DFT results

## MnC2N2S2 [P-1], neutral sulfur vacancy defect (v_S), 28 atoms/cell
LDA results
total spin moment ms of the cell: 0.000 μB
largest single-site spin moment (m_max): 4.407 μB

## Cu2MoCl6 [R-3], 2D sheet, number of layers: 2
rev-vdW-DF2 results
electron work function: 5.82 eV

## ordered Zr0.75Ti0.25As [P3m1], neutral zirconium vacancy defect (v_Zr) (site 3 of 3), 32 atoms/cell
HSE results
electronic DOS in a window of about ±0.4 eV centered on the Fermi energy: 0.354 states/eV per atom

## LaPdAuGe2 [P4/nmm], (100)-oriented surface, 4.4 Å slab
GGA-PBEsol results
theoretical energy gap: 0.00 eV